Calculated properties

PbGe2C (P-6m2)
functional: r2SCAN meta-GGA
density of states within about 0.2 eV of the Fermi level: 0.114 states/eV per atom

Cs2AgF4 (I4/mmm), (001) surface, 22.2 Å film
functional: r2SCAN meta-GGA
density of states within about 0.2 eV of the Fermi level: 0.459 states/eV per atom